DFT results

When Cd4Te3Se (P-43m) is calculated with Stillinger-Weber (force field), the shear modulus (Hill average) is 22.01 GPa, the Young's modulus (Hill average) is 56.79 GPa, the elastic constant C11 is 68.23 GPa, the elastic constant C12 is 33.50 GPa, the elastic constant C44 is 25.79 GPa and the Poisson's ratio (Hill average) is 0.290.
We ran PBE on MoP (P-6m2) (+2.4% biaxial strain in the (0001) plane) and found that its density of states within about 0.2 eV of the Fermi level is 0.479 states/eV per atom, its mean Fermi velocity is 5.290 10⁵ m/s, its energy relative to the unstrained cell is 18.37 meV/atom and its mean in-plane stress, positive in tension is 8.188 GPa.
We ran HSE06 on ordered PbHf0.5Ti0.5O3 (Pmm2, no. 25) (under biaxial strain of +2.4% in the (001) plane) and found that its computed band gap is 3.41 eV.
We ran PBE+D3(BJ) on VW2NbS8 (Pmm2, no. 25) (under biaxial strain of +1.5% in the (010) plane) and found that its volume is 17.9 Å³/atom.
We ran GFN1-xTB (tight binding) on CuPt-ordered Ga0.5Al0.5As (at a pressure of 1.5 GPa) and found that its volume is 22.3 Å³/atom.
When rhombohedral perovskite BiAlO3 is calculated with PW91, the mean electron mass is 0.42 m_e.
We ran PBE+D3 on rutile tin dioxide (under biaxial strain of +2% in the (001) plane) and found that its energy relative to the unstrained cell is 7.794 meV/atom and its mean in-plane stress, positive in tension is 4.752 GPa.
When ordered Mg0.75Cd0.25O (Pm-3m, no. 221) (at a pressure of 1.5 GPa) is calculated with LDA, the computed smallest direct gap is 3.128 eV.